First-principles data

| crystal | theory | remark | result |
|---|---|---|---|
| Li$_2$O(111) (antifluorite structure) covered by Ta(110) | r2SCAN+rVV10 with HSE06 band edges | - | Schottky barrier height for electrons 5.08 eV |
| ZnO(11−20) (wurtzite structure) covered by Rh(111) | r2SCAN+rVV10 with HSE06 band edges | - | Schottky barrier height for electrons 0.36 eV |
| Hf$_{0.9}$Sr$_{0.1}$O$_{1.9}$/4H-SiC insulator-semiconductor interface | r2SCAN with hybrid band edges | a learned potential made the glass; this method failed a lab check: barrier for electrons | CBO (Hf$_{0.9}$Sr$_{0.1}$O$_{1.9}$ − 4H-SiC) 0.834 eV |
| Pm-3n Nb3Au(110) on F-43m SiC(110) | r2SCAN+rVV10 with HSE06 band edges | this method failed a lab check: a barrier's change between two metals on one substrate | Schottky barrier height for electrons 0.62 eV; Schottky barrier height for holes 1.60 eV |